- mercury sulfide (HgS) [#156]: HISS+SOC electron band mass 0.07 m_e [expt.: HgS (sphalerite, F-43m): electron mass 0.045 m_e]
- AlPbRh4Sc2 [#123]: hybrid DFT (HSE06) lowest ω_opt(Γ) (< 0 if imaginary) 106.9 cm-1
- silver tetracyanoborate (AgBC4N4) [#215], ε_[001] = +0.8%, uniaxial: DFT (PBEsol) ΔE vs. the undeformed cell 0.026 meV per atom, uniaxial tensile stress (negative in compression) 0.058 GPa
- CoTiGe [#189], under 2.5 GPa pressure: DFT (PBEsol) 589 nm reflectivity 55.89 %, refractive index at 589 nm 3.563, optical constant k at λ = 589 nm 3.389, refractive index at 193 nm 1.770, optical constant k at λ = 193 nm 1.985
- InZn2Pd3 [#123], ε_[100] = -1.2%, uniaxial: DFT (r2SCAN) c 9.902 Å, ρ 10.31 g/cm^3, average nearest-neighbour interatomic distance 2.673 Å, minimum first-shell distance around Pd 2.637 Å, maximum first-shell Pd–neighbour separation r_max 3.075 Å, strain averaged over the two transverse directions 0.586 %
- Zn2MnSrBaAs2O2 [#107], (001) biaxial strain, ε = +0.5%: BEEF-vdW magnetization M 0.54 μB/atom
- ZnN [F-43m], on the lattice of CoN: WC density of states within about 0.2 eV of the Fermi energy 0.607 states/eV per atom, average Fermi velocity 5.460 10⁵ m/s
- In4BaP2 [#12]: hybrid DFT (HSE06) calculated band gap Eg 0.00 eV